- AgCuTl₂S₄ (space group I4̄2m): GGA-PBEsol isotropic shear modulus μ (Hill approximation) 17.94 GPa, Hill-averaged Young's modulus 49.08 GPa, c11 77.18 GPa, c12 56.09 GPa, c13 55.12 GPa, c33 72.49 GPa
- TiMoSi (space group P4/nmm): r²SCAN frequency of the lowest Γ-point optical mode (negative values denote imaginary frequencies) 141.5 1/cm
- Ag₁₀PtAu (space group Fmmm), -1.5% biaxial strain parallel to (100): GGA-PBEsol frequency of the lowest Γ-point optical mode (negative values denote imaginary frequencies) 50.57 1/cm
- Ce₂O₂Se (cerium oxyselenide) (space group P3̄m1), at the lattice parameters of Yb₂O₂Se: r²SCAN (remark: without LO-TO splitting) highest optical phonon frequency at Γ 410 1/cm
- BeLi₂Br₄ (space group I4̄2m): r²SCAN computed electronic band gap 5.79 eV
- GdCuO₂ (space group P6₃/mmc), under an applied pressure of 1.5 GPa: GGA-PBEsol frequency of the lowest Γ-point optical mode (negative values denote imaginary frequencies) 26.23 1/cm
- Al2B (space group P-3m1): GGA-PBEsol density ρ 2.832 g/cm³, nearest-neighbor distance averaged over all atoms 2.288 Å, unit-cell edge length a 2.961 Å, length of lattice vector c 10.00 Å, mean first-shell distance at the Al site 2.719 Å
- PbCl₂ (lead(II) chloride) (space group P2₁/m), (100)-plane biaxial strain: +1.5%, cell clamped out of plane: LAK computed electronic band gap 4.01 eV [measured: unstrained PbCl2 (orthorhombic, Pnma): band gap = 4.86 eV (5 K, from n=1 and n=2 excitons, assumed hydrogenic, exciton series)]